Calculated properties

Q: What does DD-PBE0 on HSE06 geometries give for a complex of Sc at the Ga position and As at the N position (Sc_Ga–As_N) in hexagonal GaN (charge +2, spin 1, about Cs symmetry, nucleus: Ga with 3 N at 1.89 to 1.91 Å and 1 As at 2.39 Å, 2.39 Å from the atom with the most spin) (remark: the isotropic part lacks core polarization)?
A: The Fermi contact term for ⁶⁹Ga is -64.6 MHz and the dipolar hyperfine coupling T(⁶⁹Ga) (A∥ = A_iso + 2T) is 12.7 MHz.

Q: What does DD-PBE0 on HSE06 geometries give for Sr on Ga's site in beta-Ga2O3 (C2/m) (charge +1, spin 1, on the Ga site with 6 O at a mean 2.00 Å, about Cs symmetry, nucleus: Ga with 6 O at 1.92 to 2.07 Å, 3.24 Å from the atom with the most spin, mean of 2 alike) (remark: a lower, rearranged state exists; the isotropic part lacks core polarization)?
A: The Fermi contact term for ⁶⁹Ga is -15.3 MHz and the dipolar hyperfine coupling T(⁶⁹Ga) (A∥ = A_iso + 2T) is 0.21 MHz.